{"formula": "(Mg, W) co-doped rutile TiO2 with 1 Mg and 1 W on Ti sites in 16 formula units", "case": "lowest-energy ordering among those sampled, stress-free cell, SG Fmm2", "xc": "r2SCAN+rVV10", "remark": "not checked against measurements", "normalised weight w_O at the valence band edge": 0.97, "CBM Ti fraction": 0.95, "CBM O fraction": 0.05}
{"formula": "a (001) superlattice of rock-salt MgO and ZnO", "case": "3 and 1 cation planes in turn, stress-free, space group P4/mmm", "xc": "r2SCAN+rVV10", "remark": "not checked against measurements", "normalised weight w_O at the valence band edge": 0.67, "normalised weight w_Zn at the valence band edge": 0.33, "CBM O fraction": 0.43, "CBM Zn fraction": 0.43, "CBM Mg fraction": 0.14}
{"formula": "perovskite (SrHfO3)_8 cell with 1 O missing and Na occupying 2 of the Sr positions", "case": "lowest-energy configuration found, zero stress, space group Pm", "xc": "r2SCAN+rVV10", "remark": "not checked against measurements", "normalised weight w_O at the valence band edge": 0.95, "CBM Hf fraction": 0.56, "CBM O fraction": 0.27, "CBM Sr fraction": 0.17}
{"formula": "Ruddlesden-Popper Sr4Ti3O10 supercell (2 f.u.) in which Sn replaces 2 of the Ti atoms", "case": "lowest arrangement found, stress-free, space group Cmce", "xc": "r2SCAN+rVV10", "remark": "not checked against measurements; the Ruddlesden-Popper cell can't hold tilts that may lower it; functionals give different space groups", "normalised weight w_O at the valence band edge": 0.98, "CBM Ti fraction": 0.95}
{"formula": "Ba-deficient perovskite BaZrO3 with 1 Ba-site vacancy and 1 Ba-site Zr per 8 f.u.", "case": "lowest-energy configuration found, zero stress, space group Pmm2", "xc": "r2SCAN+rVV10", "remark": "not checked against measurements", "normalised weight w_O at the valence band edge": 0.99, "CBM Zr fraction": 0.87, "CBM O fraction": 0.12}
{"formula": "(Sc, Nb) co-doped SrZrO3 perovskite (1 Sc and 1 Nb on Zr sites per 8 f.u.)", "case": "most stable configuration found, cell and ions fully relaxed, P-1 symmetry", "xc": "r2SCAN+rVV10", "remark": "not checked against measurements", "normalised weight w_O at the valence band edge": 0.94, "CBM Nb fraction": 0.56, "CBM Zr fraction": 0.29, "CBM O fraction": 0.12}